tetragonal Au$_4$Cu(110) surface [#139], 8.1 Å film by HSE → calculated band-gap energy 0.00 eV
Hf4MoWSi4 [P4/m] by HSE → calculated band-gap energy 0.00 eV
triclinic LaNiCu$_2$(001) surface [#2], 18.0 Å film by r²SCAN+rVV10 → calculated band-gap energy 0.00 eV
Li$_2$TlCl$_3$, (010)-oriented film, about 8 Å thick (on the ordered crystal's own axes) by GGA-PBEsol → calculated band-gap energy 3.22 eV